First-principles data

UIrSi3 (space group I4mm), (100) surface, 8.2 Å film by DFT (r2SCAN) (remark: doubtful: the cell isn't fully relaxed) → E_vac − E_F 4.18 eV
Hf2AgZn2 (space group P4/mbm), (101) facet, film thickness 10.2 Å by DFT (PBEsol) → E_vac − E_F 3.85 eV
Y2PtTe (space group R3m), (11-20) facet, film thickness 6.2 Å by r²SCAN+SOC → E_vac − E_F 3.31 eV
RbAu3Si (space group R3m), (11-20) facet, film thickness 17.0 Å by TASK → E_vac − E_F 2.68 eV